With DFT-r2SCAN, we obtain for LiLaAu2O5 [P1] an atomic volume of 14 Å^3/atom.

With DFT-HSE06, we obtain for cubic Mg<sub>3</sub>N<sub>2</sub> (magnesium nitride) [Pn-3m] a formation energy of -0.3 eV per atom. Measurements on Mg3N2 (Ia-3) find a formation enthalpy of -461.2 kJ/mol (298 K).

With DFT-r2SCAN, we obtain for monoclinic MgNiO<sub>2</sub> [C2/m] a total magnetic moment per atom of 0.2 Bohr magnetons per atom.

Calculations on CaFe3O5 [Cmcm] with r2SCAN+U yield a total magnetic moment per atom of 0.0 Bohr magnetons per atom.